Simulation summary

CsCoS2O8 [P-1, triclinic] by r2SCAN+U => magnetization M 0.00 μ_B/atom
AlLi2Br5 [Pnnm, orthorhombic] by r2SCAN+rVV10 => d_NN(Al–Br) 2.30 Å, d_NN(Li–Br) 2.40 Å
NiMgLa2 [P4/mmm, tetragonal] by r2SCAN => spectral extent of optical hyperbolicity 0.00 eV, mean imaginary part of the interband dielectric function from 800 to 2500 nm 33
NaYbIrH6 [F-43m] by r2SCAN => highest ν_NQR(H) 0.060 MHz
C20H28MnNa2O26 [C2/m, monoclinic] by r2SCAN+U+rVV10 => EFG V_zz (Na) 0.88 ×10²¹ V/m², (V_xx − V_yy)/V_zz at the Na site 0.51, abs(C_Q) for Na 2.21 MHz, highest ν_NQR(Na) 1.15 MHz, EFG V_zz (Mn) -1.42 ×10²¹ V/m², (V_xx − V_yy)/V_zz at the Mn site 0.61
SrAsS3 [P2_1/c, monoclinic] by HSE06 => computed band gap 3.19 eV
SnPb3Te4 [Pmn2_1, orthorhombic], 119Sn Mössbauer parameters by r2SCAN+rVV10 => Sn IS vs. CaSnO3 or SnO2 3.39 mm/s, Sn quadrupole splitting 0.35 mm/s, EFG V_zz (Sn) -4.18 ×10²¹ V/m², (V_xx − V_yy)/V_zz at the Sn site 0.24
CsK2AgBr4 [Cmcm] by r2SCAN+rVV10 => EFG V_zz (Cs) -0.42 ×10²¹ V/m², (V_xx − V_yy)/V_zz at the Cs site 0.18, abs(C_Q) for Cs 0.035 MHz, highest ν_NQR(Cs) 0.008 MHz, EFG V_zz (K) 0.60 ×10²¹ V/m², (V_xx − V_yy)/V_zz at the K site 0.20